DFT results

compound; space group; case; functional; remark; result
GaSb; F-43m; recoiling Sb atom, bonded to 4 Ga, 144-atom cell at 0 K, kicked about 3° off [111], 68° from pointing at a bonded neighbour, on a line that passes 2.3 Å from the Ga atom 4.5 Å ahead, one trajectory after a recoil of 11.9 eV; PBEsol on r2SCAN geometries; not checked against measurements; highest potential energy of any trajectory frame, referenced to the ideal crystal 8.58 eV
cubic gallium monophosphide; F-43m; Ga recoil, bonded to 4 P, 144-atom cell at 0 K, kicked about 3° off [100], 53° from pointing at a bonded neighbour, on a line that passes 1.8 Å from the P atom 4.2 Å ahead, one trajectory after a recoil of 18.8 eV; PBEsol on r2SCAN geometries; not checked against measurements; highest potential energy of any trajectory frame, referenced to the ideal crystal 12.34 eV
diantimony tritelluride; -; Sb recoil, tetradymite structure, bonded to 6 Te, 140-atom cell at 0 K, at r2SCAN+rVV10's lattice, kicked about 3° off [11-20], 43° from pointing at a bonded neighbour, on a line that passes 0.2 Å from the Sb atom 4.3 Å ahead, one trajectory after a recoil of 7.57 eV; r2SCAN molecular dynamics; -; ΔE_pot at 865.28 fs (relative to the pristine crystal) 4.12 eV
hexagonal gallium mononitride; P63mc; N recoil, wurtzite structure, bonded to 4 Ga, 192-atom cell at 0 K, kicked about 3° off [11-20], 38° from pointing at a bonded neighbour, on a line that passes 0.2 Å from the N atom 3.2 Å ahead, one trajectory after a recoil of 15.7 eV; HSE06 on r2SCAN geometries; not checked against measurements; highest potential energy of any trajectory frame, referenced to the ideal crystal 13.34 eV
cubic boron nitride; F-43m; N recoil, bonded to 4 B, 184-atom cell at 0 K, kicked along [0.17 -1 0.01], 48° from pointing at a bonded neighbour, on a line that passes 0.6 Å from the N atom 3.6 Å ahead, one trajectory after a recoil of 29.7 eV; DFT (r2SCAN); not checked against measurements; highest potential energy of any trajectory frame, referenced to the ideal crystal 25.92 eV
GaInAs2; -; In recoil, CuAu-ordered zinc blende structure, bonded to 4 As, 144-atom cell at 0 K, kicked along [-0.52 -0.3 1], 24° from pointing at a bonded neighbour, on a line that passes 1.1 Å from the As atom 2.4 Å ahead, one trajectory after a recoil of 17.2 eV; DFT (r2SCAN); not checked against measurements; highest potential energy of any trajectory frame, referenced to the ideal crystal 13.95 eV